Calculated properties

Calculations on a Cl atom (bonded to W, and to 3 Mo of the surface; one of 2 alike) of intact adsorbed WOCl4 on adsorbate-free Mo (110) facet (θ = 0.89 nm⁻²) with PBEsol ΔSCF on r2SCAN+rVV10 geometries (remark: its lab check passed, but had no case like this; partly dissociated, with a bond stretched by over 18%; at best metastable, as a reacted form is lower) yield a Cl 2p3/2 binding energy (referenced to the Fermi level, calibrated to one measured line) of 199.52 eV. Calculations on a Cl atom (bonded to B, and to Hf of the surface) of intact adsorbed BCl3 on fluorinated monoclinic HfO2(001), with 7.6 bridging F per nm² (coverage 0.95 per nm²) with HSE06 ΔSCF on r2SCAN+rVV10 geometries (remark: its lab check passed, but had no case like this; one of several forms of this termination; the surface is metastable, as it has a lower form; partly dissociated, with a bond stretched by over 18%) yield an EB(Cl 2p3/2) (adsorbate-free surface E_vac = 0, calibrated to one experimental line) of 204.43 eV. With RPBE ΔSCF on r2SCAN+rVV10 geometries, we obtain for a Cl atom (bonded to Si, and to Ti of the surface; one of 2 alike) of intact adsorbed SiCl2 on TiN(100) (clean surface) (θ = 0.86 nm⁻²) (remark: its lab check passed, but had no case like this) a Cl 2p3/2 binding energy (referenced to the Fermi level, calibrated to one measured line) of 199.88 eV. With r2SCAN ΔSCF on r2SCAN+rVV10 geometries, we obtain for a Cl atom (bonded to Si; accepting an H bond from O) of intact adsorbed SiHCl3 on hydroxylated wz-ZnO(0001) (5.6 μ-OH nm⁻²) (θ = 0.92 nm⁻²) (remark: its lab check passed, but had no case like this; the slab has an unscreened polarization field; the slab's own field lowers the top's lines by roughly 0.2 eV against the substrate's; at best metastable, as a reacted form is lower; a bond of the surface opens) an EB(Cl 2p3/2) (adsorbate-free surface E_vac = 0, calibrated to one experimental line) of 202.18 eV. Calculations on a Cl atom (bonded to Si, and to W of the surface; one of 4 alike) of intact adsorbed Si2Cl6 on adsorbate-free W (110) facet (θ = 0.88 nm⁻²) with RPBE ΔSCF on r2SCAN+rVV10 geometries (remark: its lab check passed, but had no case like this; at best metastable, as a reacted form is lower) yield a Cl 2p3/2 binding energy (referenced to the Fermi level, calibrated to one measured line) of 200.42 eV. With HSE06 ΔSCF on r2SCAN+rVV10 geometries, we obtain for a Cl atom (in Cl4Si2; bonded to Si; one of 2 alike) of reacted Si2Cl6 (split into Cl4Si2 (on Ga and N) and 2 × Cl (on Ga)) on bare GaN(10-10) (coverage 1.01 per nm²) (remark: its lab check passed, but had no case like this; other products may be lower) an EB(Cl 2p3/2) (adsorbate-free surface E_vac = 0, calibrated to one experimental line) of 204.95 eV. With PBEsol ΔSCF on r2SCAN+rVV10 geometries, we obtain for a Cl atom (in AlCl; bonded to Al) of the adsorbed product of the step O-H* + O-AlCl2* → (O)2AlCl* + HCl (earlier: AlCl3 monomer binds at O-H and loses Cl as HCl) on silanol-terminated SiO2 (α-cristobalite, (101) face) with 4.9 single ≡Si–OH sites per nm² (θ = 0.61 nm⁻²) (remark: its lab check passed, but had no case like this; the product may have lower forms) an EB(Cl 2p3/2) (adsorbate-free surface E_vac = 0, calibrated to one experimental line) of 204.97 eV. With HSE06 ΔSCF on r2SCAN+rVV10 geometries, we obtain for a Cl atom (bonded to Al; accepting an H bond from O) of intact adsorbed AlMe2Cl on hydroxylated anatase TiO2 (001) facet with 4.7 singly coordinated OH groups per nm² (θ = 0.78 nm⁻²) (remark: its lab check passed, but had no case like this; the real surface's full reconstruction is left out; at best metastable, as a reacted form is lower) an EB(Cl 2p3/2) (adsorbate-free surface E_vac = 0, calibrated to one experimental line) of 203.74 eV. With r2SCAN ΔSCF on r2SCAN+rVV10 geometries, we obtain for a Cl atom (in Cl5Ga2; bonded to Ga; accepting an H bond from O; Cl-Ga 2.20 Å; one of 2 alike) of the adsorbed product of the step O-H* + Ga2Cl6 → O-Ga2Cl5* + HCl on hydroxylated α-Al2O3(0001) surface with 15.3 bridging OH groups per nm² (θ = 0.73 nm⁻²) (remark: its lab check passed, but had no case like this; the product may have lower forms) an EB(Cl 2p3/2) (adsorbate-free surface E_vac = 0, calibrated to one experimental line) of 202.33 eV. Calculations on a Cl atom (bonded to 3 Pd of the surface) of reacted ClF3 (split into Cl (on Pd) and 3 × F (on Pd)) on adsorbate-free Pd (111) facet (θ = 0.95 nm⁻²) with PBEsol ΔSCF on r2SCAN+rVV10 geometries (remark: its lab check passed, but had no case like this; other products may be lower) yield a Cl 2p3/2 binding energy (referenced to the Fermi level, calibrated to one measured line) of 198.15 eV. Calculations on a Cl atom (in Cl3Ti; bonded to Ti; one of 3 alike) of the adsorbed product of the step TiCl4 → TiCl3* + Cl* on InAs(110) (clean surface) (θ = 0.64 nm⁻²) with PBEsol ΔSCF on r2SCAN+rVV10 geometries (remark: its lab check passed, but had no case like this; the product may have lower forms) yield an EB(Cl 2p3/2) (adsorbate-free surface E_vac = 0, calibrated to one experimental line) of 204.12 eV. Calculations on a Cl atom (bonded to Cu of the surface) of reacted SiCl4 (split into Cl3Si (on Cu and O) and Cl (on Cu)) on Cu2O(111) (clean surface) (θ = 0.81 nm⁻²) with HSE06 ΔSCF on r2SCAN+rVV10 geometries (remark: its lab check passed, but had no case like this; another termination may be more stable; the surface is metastable, as it has a lower form; includes a rearrangement of the slab; other products may be lower) yield an EB(Cl 2p3/2) (adsorbate-free surface E_vac = 0, calibrated to one experimental line) of 203.05 eV.